Computed values

When ilmenite TiSnO3 is calculated with r2SCAN with spin–orbit coupling, the σa/τ (undoped, 900 K) is 0.0084 ×10¹⁸ per Ω m s and the intrinsic electrical conductivity in the c direction divided by the relaxation time at 900 K is 0.0054 ×10¹⁸ per Ω m s.

When LaSiO3F [P-62c, no. 190] is calculated with r²SCAN, the formation enthalpy is -3.6 eV/atom.

We ran r²SCAN on D03 Ta3W [Fm-3m, no. 225] and found that its mean coefficient of linear thermal expansion at 100 K is 4.5 ppm/°C, its mean coefficient of linear thermal expansion at 200 K is 5.7 ppm/°C, its mean coefficient of linear thermal expansion at room temperature is 6.0 ppm/°C, its mean coefficient of linear thermal expansion at 400 K is 6.2 ppm/°C, its mean coefficient of linear thermal expansion at 500 K is 6.3 ppm/°C and its mean coefficient of linear thermal expansion at 700 K is 6.4 ppm/°C.

When CuAlSiSe4 [I-4, no. 82] is calculated with r²SCAN, the computed Eg is 2.4 eV.